{"formula": "Sc2Ge2S5", "sg": "P-3m1", "xc": "HSE06 hybrid DFT", "theoretical smallest valence-to-conduction band separation at the same k-point [eV]": 1.30}
{"formula": "BaSrMg4N4", "sg": "P-3m1", "xc": "r2SCAN meta-GGA", "density [g/cc]": 4.19, "decomposition energy ΔEd (compound minus competing phases) [meV per atom]": 42, "cohesive energy of the solid [eV/atom]": 3.80}
{"formula": "CoCu2In3", "sg": "Cmmm", "xc": "r2SCAN meta-GGA", "net magnetization [μB per atom]": 0.0}
{"formula": "tetragonal ZrVSi", "sg": "I4/mmm", "xc": "r2SCAN meta-GGA", "density [g/cc]": 5.73, "cohesive energy of the solid [eV/atom]": 5.81, "density of states at the Fermi energy [per eV per atom]": 0.424}
{"formula": "KNaHfGeO5", "sg": "P21", "xc": "DD-RSH-CAM with spin-orbit coupling", "theoretical DD-RSH-CAM minimum direct gap minus fundamental gap [eV]": 0.09}
{"formula": "orthorhombic Zn3Ga8O3N8HF", "sg": "Pmn21", "xc": "HSE06+D3", "theoretical smallest valence-to-conduction band separation at the same k-point [eV]": 2.41, "theoretical E_gap with SO coupling [eV]": 2.41, "decomposition energy ΔEd (compound minus competing phases) [meV per atom]": 42}
{"formula": "trigonal Na2MnTeO6", "sg": "P-31c", "xc": "r²SCAN+rVV10", "theoretical VBM–CBM gap [eV]": 2.7}
{"formula": "monoclinic CaLu2ZrTe6", "sg": "C2/m", "case": "start: r²SCAN, carriers: electrons", "xc": "G₀W₀@r²SCAN, with spin-orbit coupling where it matters, averaged at 300 K, over all directions", "average electron effective mass me* from G0W0 [mₑ]": 0.53}
{"formula": "triclinic Mg2Hf5O12 (10-2) surface", "sg": "P1", "xc": "r2SCAN meta-GGA", "specific surface energy [J m-2]": 1.2}
{"formula": "CdGeN2", "sg": "Pna21", "xc": "r2SCAN meta-GGA", "hydrogenic donor ionization energy ED [meV]": 17.6, "effective donor Bohr radius aD [Å]": 36.0, "static relative permittivity εr screening a point charge": 11.4}
{"formula": "tetragonal Ni2RhO6", "sg": "P42/mnm", "xc": "r2SCAN meta-GGA", "remark": "the magnetic order is undecided", "maximum local moment m_max [Bohr magnetons]": 0.62, "magnetisation μ0M [T]": 0.38, "absolute DOS spin polarization at EF [%]": 37, "energy gain of the FM state over the most stable alternative spin configuration [meV per magnetic atom]": 2}
{"formula": "tetragonal Mg3ZnInGa7Te16", "sg": "P-4", "xc": "r2SCAN meta-GGA", "formation enthalpy [eV/atom]": -0.6}